Computed values

Formula; Space group; Case; Method; Remark; Electron effective mass [mₑ]; experiment
ordered Cd0.8Zn0.2S0.2Te0.8; Cm; -; DFT-r2SCAN; -; 0.10; -
C6H9N5Pd; P-1; at 4 GPa; HSE06+D3(BJ); doubtful; 4.31; -
Tl3SeO4F; I4/mcm; -1.2% uniaxial strain along [001]; DFT-PBEsol; -; 0.86; -
SbSnPS6; R3; -; DFT-r2SCAN; -; 0.33; -
Au2AlBSe4; I-4; on the lattice of Ag2AlBSe4; r2SCAN+D3(BJ); -; 0.09; -
CsCdCO3F; P-6m2; -; DFT-PBEsol; -; 0.38; -
Zn4S2SeTe; Pm; -2.4% biaxial strain in the (001) plane, other dimensions held; DFT-PBEsol; -; 0.16; -
ordered K2Na0.5Li0.5BP2; Cm; at 1 GPa; DFT (LDA); -; 0.86; -
Ba2MgN6Ge6O6; R-3; -; DFT-r2SCAN; -; 0.39; -
CBr2Se4; Pna2_1; +0.75% uniaxial strain along [010]; r2SCAN+D3(BJ); doubtful: it relaxed to a cell whose proportions differ from the given one's by over 8%; 0.52; -
strontium oxide; Pm-3m; at 10 GPa; rSCAN; -; 0.48; SrO (Fm-3m) at ambient pressure: electron mass 0.77 m_e (polaron, Hall mobility)
rock-salt rubidium fluoride; Fm-3m; -; LDA (VWN); -; 0.46; -